Computed values

compound, space group, case, method, remark, result
orthorhombic CuPdPt2O6, "Cmmm, orthorhombic", temperature: 300, "Boltzmann equation in PET-OMat, on a structure that the potential relaxed and DFT didn't", -, "average lattice thermal conductivity at 300 K from the Boltzmann transport equation with a machine-learned potential 25.74 W m⁻¹ K⁻¹; phonon thermal conductivity in the direction of highest conductivity at 300 K from Boltzmann transport calculations with an ML potential 43.88 W m⁻¹ K⁻¹; lowest principal lattice thermal conductivity (LTC) at 300 K from a phonon BTE calculation with a machine learning potential (MLP) 14.33 W m⁻¹ K⁻¹; max-to-min anisotropy ratio of the phonon thermal conductivity at 300 K from BTE calculations with a machine-learned force field 3.06; κ_L,avg (300 K, isotopically pure, BTE, MLIP) 26.30 W m⁻¹ K⁻¹; phonon ⟨Γ/ω⟩ at 300 K (MLIP, BTE) 0.92 %"
rhombohedral CdGa4ON4, "R3m, rhombohedral", -, r2SCAN, -, volume 12.1 A^3/atom
monoclinic WMoTe4, "Cm, monoclinic", "temperature: 600, bands: hse06, carriers: holes, doping: 19", "AMSET without the carriers' screening of phonons (r2SCAN's bands fitted to HSE06's, with spin-orbit coupling)", -, "AMSET hole drift mobility at T = 600 K 122 cm2/V·s; second-best-axis μ_p at 600 K computed with AMSET 176 cm2/V·s; ratio of POP to total scattering rate for holes in the pristine crystal at T = 600 K 72 %; 1/τ_POP (holes, pure crystal, 600 K) 14.1 per ps; hole mobility at p = 10¹⁹ cm⁻³ and 600 K (AMSET) 63 cm2/V·s; AMSET electrical conductivity at 600 K for a hole concentration of 10¹⁹ cm⁻³ 102 S/cm"
orthorhombic TlIn3S3, "Pnnm, orthorhombic", -, r2SCAN, -, volume 26.4 A^3/atom
Zn4B6O13, I-43m, -, PBEsol, -, volumetric mass density 4.27 g cm⁻³; energy above the convex hull of competing phases -50 meV atom⁻¹
monoclinic Bi3S4Cl, "C2/m, monoclinic", -, "an optimally tuned hybrid (PBE-based, with a spin-orbit correction)", -, calculated optimally tuned hybrid-functional separation between the lowest direct gap and the fundamental gap 0.02 eV
monoclinic Li2Mg4InGa3Al2Te10, "P2, monoclinic", -, r2SCAN+rVV10, -, volumetric mass density 4.29 g cm⁻³; energy above the convex hull of competing phases 30 meV atom⁻¹; energy of cohesion 3.21 eV atom⁻¹
triclinic SmHgW2O8(011) surface, "P-1, triclinic", -, r2SCAN+rVV10, perhaps lowered by a distortion, surface energy 0.83 J m⁻²
tetragonal CdSb2, "I4122, tetragonal", "temperature: 600, bands: hse06, doping: 19", r2SCAN's bands fitted to HSE06's (with spin-orbit coupling), -, "bandgap of the input band structure (HSE06 with spin-orbit coupling, negative if the bands overlap) 0.33 eV"
OsTe2, Pnnm, (010) surface, r2SCAN, -, surface energy 1.15 J m⁻²
rhombohedral NaGa2As2(10-11) surface, "R-3m, rhombohedral", -, r2SCAN, -, work function Φ 4.15 eV
rhombohedral sodium indate, "R-3m, rhombohedral", carriers: electrons, "PBEsol, with HSE06's band energies", -, "electron mobility μ_e along the most favorable axis, from full electron–phonon matrix elements 250 cm2/V·s; in-plane (basal) mobility of electrons in a uniaxial crystal 250 cm2/V·s; electron mobility along the c axis 180 cm2/V·s; weighted electron mobility μ(m*_DOS/m_e)^(3/2) 38 cm2/V·s; electron transport relaxation time τ_e 40 fs; absolute value of the Seebeck coefficient S at n = 10¹⁸ cm⁻³ (n-type, same model) 290 uV/K"
monoclinic ZrWRe2N6, "C2, monoclinic", -, HSE06, -, calculated energy gap 0.46 eV
rhombohedral Ir3B2(11-20) surface, "R-3c, rhombohedral", -, r2SCAN, -, work function Φ 5.14 eV
tetragonal Sc8MgRu12Sn3, "I4/mmm, tetragonal", -, r2SCAN, -, formation energy -0.52 eV atom⁻¹
rhombohedral Li2Ge2TeSe2, "R-3m, rhombohedral", -, HSE06, -, calculated energy gap 1.52 eV
rhombohedral NaBiTeSe, "R3m, rhombohedral", "temperature: 900, bands: hse06, carriers: holes, doping: 19", "AMSET without the carriers' screening of phonons (r2SCAN's bands fitted to HSE06's, with spin-orbit coupling)", -, "AMSET thermopower at 900 K for 10¹⁹ cm⁻³ hole doping 581 uV/K; maximum p-type power factor at 900 K from AMSET 16.2 μW/(cm K²); doping-optimised p-type AMSET power factor along the most favourable axis at 900 K 19.6 μW/(cm K²); thermoelectric power factor (PF) anisotropy ratio, best/worst axis, with hole doping optimized for the best axis (AMSET, T = 900 K) 2.1; figure of merit zT at 900 K and optimal hole doping, using an assumed value of κ_l 0.99"
monoclinic Rb2HgGe, "C2/m, monoclinic", -, r2SCAN+rVV10, -, formation energy -0.15 eV atom⁻¹
NbMn, Pm-3m, -, r2SCAN, -, volume 14.2 A^3/atom
orthorhombic Cs2AgNbSe4, "Fddd, orthorhombic", -, r2SCAN+rVV10, -, shear modulus μ 7 GPa; Young's modulus 18 GPa
orthorhombic ScSbO4, "Pnc2, orthorhombic", -, r2SCAN, -, calculated energy gap 3.23 eV
Pd2Al2O7, C2/m, -, r2SCAN, -, net magnetic moment μ 0.00 μB per atom
trigonal TiHg2, "P-3m1, trigonal", -, optB86b-vdW, -, net magnetic moment μ 0.00 μB per atom
cubic MgS2, "Pa-3, cubic", -, r2SCAN, -, shear modulus μ 42 GPa; Young's modulus 104 GPa
Nd2Ge2O7, Fd-3m, -, r2SCAN, -, volume 11.9 A^3/atom
orthorhombic Sn3Ge, "Pmc21, orthorhombic", "temperature: 300, bands: hse06", "Boltzmann transport with scattering in proportion to the density of states (r2SCAN's bands fitted to HSE06's, with spin-orbit coupling)", -, thermopower of the undoped material at 300 K with DOS-proportional scattering -62 uV/K
monoclinic LiSbO2, "P21/c, monoclinic", gap: G0W0, the Bethe-Salpeter equation (on r2SCAN's bands), -, Bethe-Salpeter binding energy E_b of the first singlet exciton 0.533 eV; energy of the first bright exciton relative to the lowest singlet exciton 0.000 meV; energy of the first non-dark singlet exciton relative to the lowest singlet 0.000 meV; total oscillator strength of the first bright excitonic transition 2.77 per nm³; oscillator strength of the first bright exciton along its strongest polarization direction 8.3 per nm³; E(S_1) − E(T_1) 385.4 meV
rhombohedral BaSb2B2O7, "R32, rhombohedral", -, r2SCAN+rVV10, -, net magnetic moment μ 0.00 μB per atom
orthorhombic SnGe3O8, "Immm, orthorhombic", -, HSE06, -, calculated smallest direct gap 3.28 eV
monoclinic Y2MnO5, "C2/m, monoclinic", -, r2SCAN, -, bulk modulus B_0 152 GPa
RbSnGe2As3, Pnma, -, r2SCAN, -, shear modulus μ 12 GPa; Young's modulus 30 GPa
Ti4TaN5, I4/m, -, r2SCAN, -, shear modulus μ 195 GPa; Young's modulus 482 GPa